{"compound": "orthorhombic Ba2TaAs3", "space_group": "Cmcm", "system": "neutral Cu interstitial, 24-atom supercell", "method": "r²SCAN", "density of states within about 0.4 eV of the Fermi level [states/eV per atom]": 0.243}
{"compound": "rhombohedral Ti2GeN", "space_group": "R-3m", "system": "neutral Ge monovacancy, 28-atom supercell", "method": "r2SCAN+rVV10", "density of states within about 0.4 eV of the Fermi level [states/eV per atom]": 0.596}
{"compound": "tetragonal Mn2AlSi", "space_group": "P4/mmm", "method": "r2SCAN+rVV10", "density of states within about 0.4 eV of the Fermi level [states/eV per atom]": 0.673, "spin polarisation near the Fermi level [%]": -71.66, "largest spin moment on one atom [μB]": 1.442}
{"compound": "monoclinic RhPtCu2", "space_group": "Cm", "system": "Au replacing Pt, 1/9 substitution", "method": "HSE", "density of states within about 0.4 eV of the Fermi level [states/eV per atom]": 0.552}